Computed values

Crystal  Symmetry  Case  Functional  Calculated direct gap Eg,dir [eV]
InGa2AlO6  R3  +3% uniaxial strain along [0001]  HSE06@PBE  4.238